First-principles data

crystal & symmetry & functional & result \\
\hline
orthorhombic La$_2$Pt$_4$Ga$_5$ & #69 & DFT-r2SCAN & occupation n_4s per Ga atom 1.1; band center ε_4s − E$_F$ of occupied Ga states -7.06 eV; occupation n_4p per Ga atom 2.1; band center ε_4p − E$_F$ of occupied Ga states -3.60 eV \\
tetragonal Ho$_3$PON$_4$ & #140 & DFT-r2SCAN & occupation n_2p per N atom 4.2; VBM-referenced center of mass of the occupied N 2p partial DOS -3.29 eV \\
monoclinic Nb$_2$MoO$_6$ & #12 & r2SCAN+U & occupation n_4d per Nb atom 2.7; VBM-referenced center of mass of the occupied Nb 4d partial DOS -6.06 eV; occupation n_4d per Mo atom 4.0; VBM-referenced center of mass of the occupied Mo 4d partial DOS -4.11 eV; occupation n_2p per O atom 4.9; VBM-referenced center of mass of the occupied O 2p partial DOS -5.73 eV \\
Zr2Co2Al & Cmmm & DFT-r2SCAN & occupation n_4d per Zr atom 3.1; band center ε_4d − E$_F$ of occupied Zr states -2.13 eV; occupation n_3d per Co atom 7.9; band center ε_3d − E$_F$ of occupied Co states -1.87 eV; occupation n_3p per Al atom 2.4; band center ε_3p − E$_F$ of occupied Al states -2.43 eV \\
orthorhombic YbCdTiSbO$_7$ & #74 & DFT-r2SCAN & occupation n_5d per Yb atom 1.1; VBM-referenced center of mass of the occupied Yb 5d partial DOS -3.05 eV; occupation n_4f per Yb atom 13.1; VBM-referenced center of mass of the occupied Yb 4f partial DOS -1.41 eV; occupation n_4d per Cd atom 9.9; VBM-referenced center of mass of the occupied Cd 4d partial DOS -6.47 eV \\
monoclinic Ag$_6$Au$_3$Sn & #11 & DFT-r2SCAN & occupation n_4d per Ag atom 9.9; band center ε_4d − E$_F$ of occupied Ag states -4.84 eV; occupation n_5d per Au atom 9.8; band center ε_5d − E$_F$ of occupied Au states -4.28 eV; occupation n_5s per Sn atom 1.7; band center ε_5s − E$_F$ of occupied Sn states -7.30 eV \\
triclinic BaCuPd$_2$F$_8$ & #2 & r2SCAN+U & occupation n_2p per F atom 5.7; VBM-referenced center of mass of the occupied F 2p partial DOS -4.27 eV \\
orthorhombic Mg$_2$RuIrSn$_4$ & #38 & DFT-r2SCAN & occupation n_4d per Ru atom 7.8; band center ε_4d − E$_F$ of occupied Ru states -2.03 eV; occupation n_5d per Ir atom 8.3; band center ε_5d − E$_F$ of occupied Ir states -2.80 eV; occupation n_5s per Sn atom 1.4; band center ε_5s − E$_F$ of occupied Sn states -7.75 eV \\
monoclinic FeTaTe$_3$ & #11 & r2SCAN+rVV10 & occupation n_3d per Fe atom 6.7; VBM-referenced center of mass of the occupied Fe 3d partial DOS -3.02 eV; occupation n_5d per Ta atom 4.0; VBM-referenced center of mass of the occupied Ta 5d partial DOS -2.73 eV; occupation n_5s per Te atom 1.8; VBM-referenced center of mass of the occupied Te 5s partial DOS -11.48 eV \\
ScMgBi2 & R3m & r2SCAN+rVV10 & occupation n_3d per Sc atom 1.8; band center ε_3d − E$_F$ of occupied Sc states -1.78 eV; occupation n_6s per Bi atom 1.8; band center ε_6s − E$_F$ of occupied Bi states -10.86 eV; occupation n_6p per Bi atom 4.1; band center ε_6p − E$_F$ of occupied Bi states -2.41 eV \\
monoclinic Sr$_4$Pt$_2$Al$_3$ & #12 & DFT-r2SCAN & occupation n_5d per Pt atom 9.2; band center ε_5d − E$_F$ of occupied Pt states -3.64 eV; occupation n_3p per Al atom 2.6; band center ε_3p − E$_F$ of occupied Al states -2.43 eV \\
AgGa5Bi & P4/mmm & DFT-r2SCAN & occupation n_4d per Ag atom 9.7; band center ε_4d − E$_F$ of occupied Ag states -5.44 eV; occupation n_4s per Ga atom 1.3; band center ε_4s − E$_F$ of occupied Ga states -5.54 eV; occupation n_4p per Ga atom 1.9; band center ε_4p − E$_F$ of occupied Ga states -4.08 eV \\